amorphous SiO2 with 1.4 free OH per nm², etch step (*O)Si(OH)3 + H2O(g) → *OH + Si(OH)4(g) (H2O breaking the last Si-O back bond; once the site has reacted with 2 H2O), at the Si that starts bonded to O at 1.61, O at 1.63, O at 1.63 and O at 1.63 Å, whose 1.63 Å bond breaks, 1.45 nm² cell
functional: HSE06-D3(BJ)//r²SCAN+rVV10 with a ωB97M-V cluster correction
remark: not checked against measurements; one patch of a glass that a learned potential made; one site of one small amorphous model; the reference surface relaxed to a lower form; the surface is metastable, as it has a lower form
adsorption energy before reaction (negative if bound): -0.66 eV
reaction energy (from the separated reactants to the separated products): 0.95 eV
reaction energy (from the separated reactants to the adsorbed products, before desorption): -0.18 eV
desorption energy of the gaseous product: 1.13 eV